DFT results

1. O vacancy near the Al₂O₃/In-terminated InP(001) interface, 0.1 Å into the amorphous Al2O3 from interface 1, the upper cation-terminated (001) face of InP against Al2O3, at a site bonded to 1 Al + 2 In: HSE06 (remark: one site in one model; a metastable level; includes a wider rearrangement of the stack; not converged with the cell's size; this method missed its lab check; includes rebonding) optical (vertical) defect level for charge +1 → 0, referenced to the valence band edge of InP 1.17 eV, structural relaxation energy after vertical charging, q = +1 to q = 0 0.96 eV, mass-weighted structural difference between the equilibrium geometries in charge states +1 and 0 11.5 amu^½ Å